Calculated properties

* Li3Bi [P3m1]: r²SCAN calculated density 4.79 g cm⁻³, energy above the convex hull of competing phases 22 meV/atom, cohesion energy 2.36 eV per atom [experimental value: Li3Bi (Fm-3m): density 5.06 g/cm³]
* Rh1 Se1 Sm1 [F4̄3m, cubic]: PBE calculated density 8.39 g cm⁻³, energy above the convex hull of competing phases 238 meV/atom, density of states at the Fermi energy 0.02 per eV per atom
* silver(II) oxide (AgO) [C2/m, monoclinic]: PBE calculated density 7.13 g cm⁻³, energy above the convex hull of competing phases 50 meV/atom, cohesion energy 2.87 eV per atom, density of states at the Fermi energy 0.26 per eV per atom [experimental value: AgO (P21/c): density 7.4 g/cm³ (pycnometer)]
* (H₃O)Na₃(SO₄)₂·H₂O [P1, triclinic], no spin: r²SCAN calculated density 1.87 g cm⁻³, cohesion energy 4.00 eV per atom
* thorium monotelluride (ThTe) [P6̄m2, hexagonal]: PBE calculated density 9.45 g cm⁻³, energy above the convex hull of competing phases 43 meV/atom, cohesion energy 5.40 eV per atom, density of states at the Fermi energy 0.57 per eV per atom [experimental value: ThTe (CsCl type, Pm-3m): density 10.65 g/cm³ (X-ray density)]
* Y(OH)3 [P21]: r²SCAN calculated density 3.80 g cm⁻³, energy above the convex hull of competing phases 29 meV/atom, cohesion energy 4.88 eV per atom [experimental value: Y(OH)3 (hexagonal, P63/m): density 3.81 g/cm³]
* Li2 Rb1 Sb2 Y1 [P3̄m1, trigonal]: r²SCAN+rVV10 calculated density 4.22 g cm⁻³, energy above the convex hull of competing phases -1 meV/atom, cohesion energy 3.26 eV per atom
* zinc blende copper(I) iodide: r²SCAN+rVV10 calculated density 5.91 g cm⁻³, energy above the convex hull of competing phases 26 meV/atom, cohesion energy 2.96 eV per atom [experimental value: density 5.62 g/cm³ (288 to 298 K), cohesive energy 2.65 eV per atom]
* Co1 Fe6 Ga1 [P4/mmm, tetragonal]: r²SCAN calculated density 8.07 g cm⁻³, energy above the convex hull of competing phases 33 meV/atom, cohesion energy 4.54 eV per atom, density of states at the Fermi energy 0.37 per eV per atom
* Sr2MnCrO6 [Fm-3m]: r²SCAN+U calculated density 5.68 g cm⁻³, density of states at the Fermi energy 0.29 per eV per atom
* Cs3Au3Sb2 [R-3m]: PBE calculated density 6.52 g cm⁻³, energy above the convex hull of competing phases -99 meV/atom, cohesion energy 2.58 eV per atom
* As5 Cl7 S6 [P1, triclinic]: r²SCAN+D4 calculated density 2.67 g cm⁻³, energy above the convex hull of competing phases 200 meV/atom
* calcium magnesium nitride (CaMg₂N₂) [P3̄m1, trigonal]: r²SCAN calculated density 2.97 g cm⁻³, energy above the convex hull of competing phases -48 meV/atom, cohesion energy 4.00 eV per atom
* In1 Pd1 Y1 [Pnma, orthorhombic]: PBE calculated density 7.70 g cm⁻³, cohesion energy 4.20 eV per atom, density of states at the Fermi energy 0.52 per eV per atom
* K2ReI6 [P21/c]: r²SCAN+rVV10 calculated density 4.95 g cm⁻³, energy above the convex hull of competing phases -7 meV/atom, cohesion energy 2.86 eV per atom
* AlAcO3 [Pm-3m]: r²SCAN calculated density 8.70 g cm⁻³, energy above the convex hull of competing phases -112 meV/atom, cohesion energy 6.72 eV per atom
* Ga1 Ni2 Ta1 [I4/mmm, tetragonal], no spin: r²SCAN calculated density 11.67 g cm⁻³, cohesion energy 5.31 eV per atom, density of states at the Fermi energy 0.646 per eV per atom
* B2 Ca1 Lu1 Ni8 [P6/mmm, hexagonal]: r²SCAN calculated density 8.18 g cm⁻³, energy above the convex hull of competing phases 1 meV/atom, cohesion energy 5.05 eV per atom, density of states at the Fermi energy 0.36 per eV per atom
* sodium hexafluoroniobate (NaNbF₆) [Fm3̄m, cubic]: r²SCAN calculated density 2.62 g cm⁻³, energy above the convex hull of competing phases -47 meV/atom, cohesion energy 4.96 eV per atom
* Ag1 Cs1 F6 K1 [Cm, monoclinic]: r²SCAN calculated density 4.17 g cm⁻³, energy above the convex hull of competing phases 18 meV/atom, cohesion energy 3.08 eV per atom
* Ba1 O5 Pd1 Pr2 [P4/mbm, tetragonal]: PBE calculated density 7.14 g cm⁻³, energy above the convex hull of competing phases -11 meV/atom
* (C₁₂H₈Cl)Cl [P1̄, triclinic]: r²SCAN+D4 calculated density 1.56 g cm⁻³
* Ir1 Sb1 V1 [F4̄3m, cubic]: r²SCAN calculated density 10.74 g cm⁻³, cohesion energy 5.21 eV per atom, density of states at the Fermi energy 0.508 per eV per atom
* Ba3Y4O9 [R3]: PBE calculated density 5.47 g cm⁻³, energy above the convex hull of competing phases 4 meV/atom, cohesion energy 6.35 eV per atom
* La2GeI2 [P-3m1]: vdW-DF-cx calculated density 5.46 g cm⁻³, energy above the convex hull of competing phases -2 meV/atom
* lithium oxide (Li₂O) [P6₃mc, hexagonal]: r²SCAN calculated density 2.06 g cm⁻³, energy above the convex hull of competing phases 64 meV/atom, cohesion energy 3.92 eV per atom [experimental value: Li2O (Fm-3m): density 2010 kg/m³ (298 K, theoretical density), cohesive energy 4.01 eV per atom (heats of formation)]
* Rb(HF)F·H₂O [P2₁, monoclinic]: r²SCAN+rVV10 calculated density 2.93 g cm⁻³, energy above the convex hull of competing phases 29 meV/atom, cohesion energy 3.61 eV per atom
* Be4 Hf1 Nb1 [F4̄3m, cubic]: r²SCAN calculated density 6.94 g cm⁻³, energy above the convex hull of competing phases 70 meV/atom, cohesion energy 4.82 eV per atom, density of states at the Fermi energy 0.54 per eV per atom
* LuGaAl [Pnma], no spin: r²SCAN calculated density 7.83 g cm⁻³, cohesion energy 4.18 eV per atom, density of states at the Fermi energy 0.516 per eV per atom
* LiNbNi2As2 [I-42d], no spin: r²SCAN calculated density 6.82 g cm⁻³, cohesion energy 4.45 eV per atom
* C8 F2 Ta5 Ti4 [P3̄m1, trigonal]: r²SCAN+rVV10 calculated density 9.60 g cm⁻³, energy above the convex hull of competing phases 28 meV/atom, cohesion energy 7.82 eV per atom, density of states at the Fermi energy 0.28 per eV per atom
* Cu10 S13 Te4 [Cm, monoclinic]: r²SCAN calculated density 4.76 g cm⁻³, cohesion energy 3.40 eV per atom